Simulation summary

Formula, Space group, System, Theory, Remark, ²⁵Mg Fermi contact term a_iso [MHz], Axial component b of the ²⁵Mg hyperfine tensor (A∥ = A_iso + 2b) [MHz]
MgO, "Fm-3m, cubic", "Rh_Mg, charge +2, spin 1/2, about D4h symmetry, nucleus: Mg with 6 O at 2.05 to 2.15 Å, 3.03 Å from the atom with the most spin, mean of 4 alike", r2SCAN on HSE06 geometries, the isotropic part lacks core polarization, -1.58, -0.36